{"compound": "GeSiO4", "space_group": "P-421m", "system": "(001) surface, 11.2 Å film", "method": "LDA", "remark": "doubtful: it includes the strain energy of another functional's geometry", "surface formation energy [J/m²]": 2.95}
{"compound": "Mg₂CdO₃(101̄0) surface", "space_group": "P3̄m1", "system": "5.4 Å thick film", "method": "PBEsol", "remark": "doubtful: it includes the strain energy of another functional's geometry", "surface formation energy [J/m²]": 2.49}
{"compound": "chalcopyrite copper gallium selenide(110) surface", "system": "10.0 Å thick film", "method": "PBE", "surface formation energy [J/m²]": 0.32}
{"compound": "aluminium hydride(010) surface", "space_group": "Pnnm", "system": "7.4 Å thick film", "method": "LDA", "remark": "doubtful: it includes the strain energy of another functional's geometry", "surface formation energy [J/m²]": 0.40}